Calculated properties

Task: estimate the PET-OMat-S (machine-learned potential) result for La3As2S in Immm.
Answer: Voigt–Reuss–Hill shear modulus 37.81 GPa, modulus of elasticity (Hill average) 95.91 GPa, Poisson's ratio (Voigt–Reuss–Hill average) 0.268, longitudinal sound velocity vl (polycrystalline) 4.515 km s⁻¹, transverse wave speed cT in a polycrystalline solid 2.541 km s⁻¹ and elastic Debye temperature θD 276.2 K

Task: estimate the DFT (PBEsol) result for CdSiSb2 in I-42d.
Answer: Voigt–Reuss–Hill shear modulus 24.26 GPa, modulus of elasticity (Hill average) 62.91 GPa, elastic stiffness c11 75.21 GPa, elastic stiffness c12 39.62 GPa, elastic stiffness c13 41.36 GPa and elastic stiffness c33 68.78 GPa

Q: What does DFT (PBEsol) give for LiCaAs in P4/nmm?
A: The Voigt–Reuss–Hill shear modulus is 36.32 GPa, the modulus of elasticity (Hill average) is 86.61 GPa, the elastic stiffness c11 is 108.0 GPa, the elastic stiffness c12 is 14.63 GPa and the elastic stiffness c13 is 30.04 GPa.

Task: estimate the rVV10 result for TaMo3Se8 in Pm.
Answer: Voigt–Reuss–Hill shear modulus 29.83 GPa, modulus of elasticity (Hill average) 74.69 GPa and Poisson's ratio (Voigt–Reuss–Hill average) 0.252

Task: estimate the PET-OMat-S (machine-learned potential) result for Y6Zn3Si2Ge in C2/m.
Answer: Voigt–Reuss–Hill shear modulus 24.62 GPa, modulus of elasticity (Hill average) 65.96 GPa, max. Γ phonon freq. (computed cell) 267.2 1/cm, formation energy referenced to the P4/mmm phases of Y2ZnSi and Y2ZnGe 0.671 meV per atom, Poisson's ratio (Voigt–Reuss–Hill average) 0.340 and longitudinal sound velocity vl (polycrystalline) 4.350 km s⁻¹

Task: estimate the PET-OMAD-S (machine-learned potential) result for Y4PdAg2Ga in R-3m.
Answer: Voigt–Reuss–Hill shear modulus 29.20 GPa, modulus of elasticity (Hill average) 77.75 GPa, elastic stiffness c11 117.9 GPa, elastic stiffness c12 60.61 GPa, elastic stiffness c13 51.36 GPa and elastic stiffness c33 129.0 GPa

Task: estimate the PET-OMAD-S (machine-learned potential) result for ordered In4.5Ga0.5Sn in Pmmm (remark: doubtful: it relaxed to a cell whose proportions differ from the given one's by over 8%).
Answer: Voigt–Reuss–Hill shear modulus 4.84 GPa, modulus of elasticity (Hill average) 14.01 GPa, Poisson's ratio (Voigt–Reuss–Hill average) 0.446, longitudinal sound velocity vl (polycrystalline) 2.601 km s⁻¹, transverse wave speed cT in a polycrystalline solid 0.811 km s⁻¹ and elastic Debye temperature θD 93.81 K

Q: What does DFT (PBEsol) give for K2CaBr4 in C2/m?
A: The Voigt–Reuss–Hill shear modulus is 8.24 GPa, the modulus of elasticity (Hill average) is 20.75 GPa, the Poisson's ratio (Voigt–Reuss–Hill average) is 0.259, the longitudinal sound velocity vl (polycrystalline) is 2.829 km s⁻¹ and the transverse wave speed cT in a polycrystalline solid is 1.613 km s⁻¹.

Task: estimate the DFT (PBEsol) result for Pb2SnSeTe2 in P3m1.
Answer: Voigt–Reuss–Hill shear modulus 28.91 GPa, modulus of elasticity (Hill average) 72.21 GPa, elastic stiffness c11 84.86 GPa, elastic stiffness c12 22.25 GPa and elastic stiffness c13 37.10 GPa

Task: estimate the PET-OMat-S (machine-learned potential) result for MgHfZn2 in Fm-3m.
Answer: Voigt–Reuss–Hill shear modulus 40.88 GPa, modulus of elasticity (Hill average) 105.2 GPa, elastic stiffness c11 113.4 GPa, elastic stiffness c12 67.02 GPa, elastic stiffness c44 59.75 GPa and Poisson's ratio (Voigt–Reuss–Hill average) 0.287

Q: What does PET-MAD-S 1.6 (machine-learned potential) give for Sr5CaZn6 in Cmmm?
A: The Voigt–Reuss–Hill shear modulus is 19.69 GPa, the modulus of elasticity (Hill average) is 48.37 GPa, the Poisson's ratio (Voigt–Reuss–Hill average) is 0.228, the longitudinal sound velocity vl (polycrystalline) is 3.630 km s⁻¹, the transverse wave speed cT in a polycrystalline solid is 2.154 km s⁻¹ and the elastic Debye temperature θD is 232.8 K.

Q: What does MACE-MPA-0 (machine-learned potential) give for Fe2AsPSe2 in P2_1?
A: The Voigt–Reuss–Hill shear modulus is 100.8 GPa, the modulus of elasticity (Hill average) is 242.7 GPa, the max. Γ phonon freq. (computed cell) is 300.9 1/cm, the formation energy referenced to the P21/c phases of FePSe and FeAsSe is 18.09 meV per atom, the Poisson's ratio (Voigt–Reuss–Hill average) is 0.203 and the longitudinal sound velocity vl (polycrystalline) is 6.268 km s⁻¹.

Task: estimate the PET-OMat-S (machine-learned potential) result for VAlO3 in P2_1/m (remark: not the ground state).
Answer: Voigt–Reuss–Hill shear modulus 72.05 GPa, modulus of elasticity (Hill average) 182.9 GPa, Poisson's ratio (Voigt–Reuss–Hill average) 0.269, longitudinal sound velocity vl (polycrystalline) 7.852 km s⁻¹, transverse wave speed cT in a polycrystalline solid 4.413 km s⁻¹ and elastic Debye temperature θD 651.4 K

Task: estimate the SevenNet-0 (machine-learned potential) result for V3Ni in Pm-3n.
Answer: Voigt–Reuss–Hill shear modulus 42.00 GPa, modulus of elasticity (Hill average) 115.8 GPa, elastic stiffness c11 212.1 GPa, elastic stiffness c12 131.9 GPa, elastic stiffness c44 43.33 GPa and Poisson's ratio (Voigt–Reuss–Hill average) 0.378

Task: estimate the PET-OMat-S (machine-learned potential) result for MgHg4STe4 in Imm2.
Answer: Voigt–Reuss–Hill shear modulus 13.86 GPa, modulus of elasticity (Hill average) 36.77 GPa, Poisson's ratio (Voigt–Reuss–Hill average) 0.326, longitudinal sound velocity vl (polycrystalline) 2.834 km s⁻¹, transverse wave speed cT in a polycrystalline solid 1.439 km s⁻¹ and elastic Debye temperature θD 148.3 K

Task: estimate the PET-OMAD-S (machine-learned potential) result for La2YSbP in Pmc2_1.
Answer: Voigt–Reuss–Hill shear modulus 26.39 GPa, modulus of elasticity (Hill average) 68.99 GPa, max. Γ phonon freq. (computed cell) 230.0 1/cm, formation energy referenced to the P4/mbm phases of La2YSb2 and La2YP2 15.70 meV per atom, Poisson's ratio (Voigt–Reuss–Hill average) 0.307 and longitudinal sound velocity vl (polycrystalline) 3.889 km s⁻¹

Q: What does PET-MAD-S 1.6 (machine-learned potential) give for Pb2CdTe3 in Immm?
A: The Voigt–Reuss–Hill shear modulus is 18.20 GPa, the modulus of elasticity (Hill average) is 47.54 GPa, the Poisson's ratio (Voigt–Reuss–Hill average) is 0.306, the longitudinal sound velocity vl (polycrystalline) is 2.909 km s⁻¹, the transverse wave speed cT in a polycrystalline solid is 1.538 km s⁻¹ and the elastic Debye temperature θD is 160.1 K.

Task: estimate the PET-MAD-S 1.6 (machine-learned potential) result for Li2MgZrSeS3 in Pm.
Answer: Voigt–Reuss–Hill shear modulus 34.23 GPa, modulus of elasticity (Hill average) 84.28 GPa, max. Γ phonon freq. (computed cell) 355.1 1/cm, formation energy referenced to the P2/m phases of Li2MgZrSe4 and Li2MgZrS4 9.336 meV per atom, Poisson's ratio (Voigt–Reuss–Hill average) 0.231 and longitudinal sound velocity vl (polycrystalline) 5.362 km s⁻¹

Task: estimate the PET-OMAD-S+D3(BJ) (machine-learned potential) result for Li8Ba2Bi3Sb in Pm.
Answer: Voigt–Reuss–Hill shear modulus 23.08 GPa, modulus of elasticity (Hill average) 55.53 GPa, max. Γ phonon freq. (computed cell) 400.2 1/cm, formation energy referenced to the R-3m phases of Li4BaBi2 and Li4BaSb2 0.634 meV per atom, Poisson's ratio (Voigt–Reuss–Hill average) 0.203 and longitudinal sound velocity vl (polycrystalline) 3.352 km s⁻¹

Task: estimate the DFT (PBEsol) result for Sc2RuBi in P4/mmm.
Answer: Voigt–Reuss–Hill shear modulus 20.71 GPa, modulus of elasticity (Hill average) 57.44 GPa, elastic stiffness c11 198.3 GPa, elastic stiffness c12 47.32 GPa, elastic stiffness c13 55.97 GPa and elastic stiffness c33 92.37 GPa

Task: estimate the MACE-MPA-0 (machine-learned potential) result for In6AsSb5 in Amm2 (remark: doubtful: it relaxed to a cell whose proportions differ from the given one's by over 8%).
Answer: Voigt–Reuss–Hill shear modulus 14.45 GPa, modulus of elasticity (Hill average) 38.05 GPa, Poisson's ratio (Voigt–Reuss–Hill average) 0.317, longitudinal sound velocity vl (polycrystalline) 2.861 km s⁻¹, transverse wave speed cT in a polycrystalline solid 1.482 km s⁻¹ and elastic Debye temperature θD 161.0 K

Q: What does PET-OMat-S (machine-learned potential) give for Ag5CuAu in P2/m?
A: The Voigt–Reuss–Hill shear modulus is 23.39 GPa, the modulus of elasticity (Hill average) is 64.95 GPa, the max. Γ phonon freq. (computed cell) is 176.4 1/cm, the formation energy referenced to the R-3m phases of Ag5Cu2 and Ag5Au2 is -20.83 meV per atom, the Poisson's ratio (Voigt–Reuss–Hill average) is 0.389 and the longitudinal sound velocity vl (polycrystalline) is 3.390 km s⁻¹.

Task: estimate the DFT (PBEsol) result for AuAlS2 in C2/m.
Answer: Voigt–Reuss–Hill shear modulus 30.72 GPa, modulus of elasticity (Hill average) 82.40 GPa, Poisson's ratio (Voigt–Reuss–Hill average) 0.341, longitudinal sound velocity vl (polycrystalline) 4.504 km s⁻¹, transverse wave speed cT in a polycrystalline solid 2.212 km s⁻¹ and elastic Debye temperature θD 276.9 K

Task: estimate the HSE06 hybrid DFT result for BaSr2TeS2 in Cc.
Answer: Voigt–Reuss–Hill shear modulus 25.11 GPa, modulus of elasticity (Hill average) 62.51 GPa, formation energy referenced to the C2/c phases of BaSr2S3 and BaSr2Te3 47.64 meV per atom, Poisson's ratio (Voigt–Reuss–Hill average) 0.245, longitudinal sound velocity vl (polycrystalline) 4.174 km s⁻¹ and transverse wave speed cT in a polycrystalline solid 2.427 km s⁻¹